According to DFT-r2SCAN, an O atom (bonded to 4 In; 3.45 Å from the defect) at an O vacancy holding two H (charge 0; as two H on metals; the missing O was bonded to 3 In; nearest metals In at 2.0 Å, In at 2.3 Å, In at 2.5 Å, Zn at 2.9 Å and In at 3.4 Å) in amorphous In-Zn-O with In:Zn = 5:1 (remark: such values missed their lab check; a learned potential made the glass) has a ¹⁷O quadrupolar coupling constant C_Q of 1.83 MHz and a ηQ of 0.57. At the LAK on r2SCAN geometries level, an O atom (bonded to 3 In and 1 Zn at 1.94 to 2.22 Å) in amorphous In-Zn-O with In:Zn = 2:1 (melt-quench model no. 4, without defects) (remark: such values missed their lab check; a learned potential made the glass) shows a ¹⁷O quadrupolar coupling constant C_Q of -2.53 MHz. At the LAK on r2SCAN geometries level, an O atom (bonded to 1 In, 2 Ga and 1 Zn at 1.88 to 2.22 Å) in a-InGaZnO (In:Ga:Zn = 3:2:1) (melt-quench model no. 4, without defects) (remark: such values missed their lab check; a learned potential made the glass) shows a ¹⁷O quadrupolar coupling constant C_Q of 2.66 MHz. At the LAK on r2SCAN geometries level, an O atom (bonded to 3 Ga at 1.81 to 1.92 Å) in amorphous Ga-Zn-O with Ga:Zn = 5:1 (melt-quench model no. 7, without defects) (remark: such values missed their lab check; a learned potential made the glass) shows a ¹⁷O quadrupolar coupling constant C_Q of 4.42 MHz.